DFT results

Al3Fe4Ga(110) surface [I4/mmm, #139] / r²SCAN / surface formation energy 1.62 J/m²
Cu2InSr2 [Immm, #71] / r2SCAN+rVV10 / crystallographic density Dx 5.53 g/cm^3 / ΔE vs. competing phases 54 meV atom⁻¹ / atomization energy per atom 3.17 eV atom⁻¹ / electronic density of states at the Fermi level N(EF) 0.51 per eV per atom